DFT results

crystal; symmetry; functional; bulk modulus [GPa]
SnInRh; #216; GGA-PBEsol; 109
Os2Ni37O40; #2; r2SCAN+U; 206
Pt9Cr2Mg; #123; r²SCAN; 226
TiSi2O6; #9; r²SCAN; 12
W3Te2Se4; Cm; r²SCAN; 30
Hf2Os4AlSb; P4/mmm; r²SCAN; 247
Fe4Mn3Zn4O16; #8; r2SCAN+U; 167
PdCaC3; #191; r²SCAN; 121
Be3ZnTe4; #215; r²SCAN; 57
CsC4Bi2Se; #10; r²SCAN; 43
PdHgO2; #12; r2SCAN+rVV10; 83
Pt2Ru5Zr4Hf2; #139; r²SCAN; 195
GaCa5Rb9Br10F10; #79; r2SCAN+rVV10; 29
ThCa3N3; #221; r2SCAN+rVV10; 112
Mo3Hg2I7Cl; #2; r2SCAN+rVV10; 12
SnIn8Cd2Se3S13; #160; r2SCAN+rVV10; 65